Computed values

formula & space group & theory & remark & net moment [μB per atom] \\
\hline
DyWB4 & Pbam & r2SCAN & 4f moments left out & 0.00 \\